[DFT-r2SCAN] NbRhAl2 [P4/mmm]: elastic constant C13 = 134.0 GPa, elastic constant C33 = 237.0 GPa, elastic constant C44 = 129.2 GPa, Poisson's ratio (Voigt–Reuss–Hill average) = 0.277, longitudinal wave speed cL in a polycrystal = 6.580 km/s, transverse acoustic velocity vT in polycrystalline form = 3.652 km/s